At the r2SCAN level, a Ge-for-Ti substitution in antiperovskite AlTi₃C (sublattice concentration 1/24) shows a lattice constant a of 4.163 Å, a mean distance from the doped site to its 2 nearest neighbours of 2.039 Å and a change in volume per atom of -0.273 %. At the r2SCAN level, Cd substituting for In in Sr3InCrO6 [R-3c] (1 in 4) (remark: not the ground state) shows a lattice constant a of 9.675 Å, a lattice constant c of 11.21 Å, a mean distance from the doped site to its 6 nearest neighbours of 2.313 Å and a change in volume per atom of 0.068 %. According to r2SCAN, monoclinic ZrScLa₂As₄ [P2/m, no. 10] has a lattice constant a of 7.100 Å, a lattice constant b of 4.096 Å and a lattice constant c of 7.162 Å. At the r2SCAN level, tetragonal Zn₆CdMgS₈ [P4̄2m, no. 111] shows a lattice constant a of 5.485 Å and a lattice constant c of 10.97 Å. According to r2SCAN, a Ge-for-O substitution (site 2 of 2) in paramelaconite (Cu₄O₃) (doped with 16.7% germanium) has a lattice constant a of 5.889 Å, a lattice constant c of 10.06 Å, a mean distance from the doped site to its 4 nearest neighbours of 2.293 Å and a change in volume per atom of 5.230 %. At the r2SCAN level, trigonal GaIr₃Sc₂ [P3̄m1, no. 164] shows a lattice constant a of 4.441 Å, a lattice constant c of 10.90 Å, a density of 13.13 g/cm³, a mean distance to the nearest neighbour of 2.687 Å and a shortest distance between two atoms of 2.668 Å. According to r2SCAN, a vanadium-for-Mo substitution (site 6 of 7) in orthorhombic Mo₁₃Ti₃ [Amm2, no. 38] (sublattice concentration 1/26) has a lattice constant a of 6.287 Å, a lattice constant b of 8.884 Å, a lattice constant c of 8.900 Å, a mean distance from the doped site to its 8 nearest neighbours of 2.710 Å and a change in volume per atom of -0.451 %. According to r2SCAN, rhombohedral Sc₂PBi [R3̄m, no. 166] has a lattice constant a of 3.929 Å, a lattice constant c of 20.26 Å, a density of 6.068 g/cm³, a mean distance to the nearest neighbour of 2.759 Å and a shortest distance between two atoms of 2.684 Å.